r²SCAN predicts that CsAuO2 in C2/m has a theoretical VBM–CBM gap of 1.3 eV.
PET-OMat-S (machine-learned potential) predicts that orthorhombic In<sub>3</sub>AlAs<sub>3</sub>Sb in Pmm2 has a G<sub>VRH</sub> of 25.97 GPa, a Young's modulus E in the Hill approximation of 66.10 GPa, a Voigt-Reuss-Hill Poisson ratio ν<sub>VRH</sub> of 0.273, an empirical-model Hv of 3.921 GPa, a speed of sound (longitudinal, polycrystalline) of 4.067 km/s and a transverse elastic wave velocity in the polycrystal of 2.274 km/s.